Computed values

When a Ga atom (neighbours O at 1.79, 1.88 and 1.99 Å; H at 1.56 Å; nearest metal Ga at 3.02 Å; 1.56 Å from the defect) at interstitial H (charge -1; as H on metal; nearest metals Ga at 1.6 Å, Ga at 3.3 Å, Zn at 3.5 Å, Zn at 3.5 Å and Ga at 3.6 Å) in amorphous InGaZnO4 of low density (4.75 g/cm³) is calculated with r²SCAN (remark: such values missed their lab check; a learned potential made the glass; usually not the lowest form at this charge; includes a lasting rearrangement of the glass), the ⁷¹Ga quadrupolar coupling constant C_Q is 33.7 MHz and the electric field gradient asymmetry parameter is 0.80.